r2SCAN meta-GGA run on Sc2ZrB6 in P6/mmm, #191 finished: nearest neighbours (B–B) = 1.82 Å, nearest neighbours (Sc–B) = 2.53 Å, nearest neighbours (Zr–B) = 2.54 Å
r2SCAN meta-GGA run on Y2Pd8As in P4/mmm, #123 finished: mean Bader basin volume (Y) = 13.2 Å³, mean Bader basin volume (Pd) = 18.2 Å³, mean Bader basin volume (As) = 14.5 Å³
r2SCAN meta-GGA run on Sn8Bi in I4/mmm, #139 finished: interband ε2 (3 eV) = 8.2, interband ε2 (5 eV) = 2.2
r2SCAN+U run on YMnW2O8 in P-1, #2 finished: shear modulus = 52.1 GPa, Young's modulus = 139 GPa, Poisson ratio = 0.33, density = 7.29 g/cm³, hydrostatic bulk modulus = 134 GPa, universal anisotropy index = 0.62